Calculated properties

We ran DFT (r2SCAN) on YRhAg [P6_3/mmc, #194] and found that its mean Bader basin volume V_Bader of Y is 14.3 Å³, its mean Bader basin volume V_Bader of Rh is 23.5 Å³ and its mean Bader basin volume V_Bader of Ag is 20.1 Å³.
We ran DFT (r2SCAN) on Ag3Ga8 [Pm-3m, #221] and found that its mean Bader basin volume V_Bader of Ag is 20.9 Å³ and its mean Bader basin volume V_Bader of Ga is 18.5 Å³.
When LaVO4 [P4/nbm, #125] is calculated with DFT (r2SCAN), the mean Bader basin volume V_Bader of La is 18.1 Å³, the mean Bader basin volume V_Bader of V is 7.0 Å³ and the mean Bader basin volume V_Bader of O is 13.8 Å³.
We ran DFT (r2SCAN) on Nb4NiB [P4/mcc, #124] and found that its mean Bader basin volume V_Bader of Nb is 15.4 Å³, its mean Bader basin volume V_Bader of Ni is 14.6 Å³ and its mean Bader basin volume V_Bader of B is 11.6 Å³.